Crystal, Case, Theory, Remark, Result
the gas-phase dissociation NiCl2(cod) → NiCl2 + cod, "cod: 1,5-cyclooctadiene", PBE0-D3(BJ)//ωB97X-D3(BJ), not checked against measurements, bond dissociation energy at 0 K 1.26 eV
the aqueous equilibrium [MoO2(O2)2]²⁻ + H2O2 ⇌ [MoO(O2)3]²⁻ + H2O, "ligand, in any protonation state: peroxide", LC-ωPBE-D3(BJ)/SMD//B3LYP-D4 with no outer waters, "not checked against measurements, and ωB97M-V/SMD's mean absolute error on binding constants is 8.1 log units", log10 of the equilibrium constant at 25 °C 1.0